rev-vdW-DF2 run on hydroxylated (101) face of α-cristobalite SiO2 with 4.9 OH nm⁻² present as single silanols, band of the torsion of OH bonded to Si (one mode per cell) at the reacting site before the step O-Hf(OMe)3* + H2S → O-Hf(OMe)2(SH)* + MeOH (earlier: Hf(OMe)4 monomer binds at O-H and loses OMe as MeOH), computational cell 1.6 nm² in area (remark: not checked against measurements) finished: infrared intensity (per cell, field normal to the surface) = 6.7 km/mol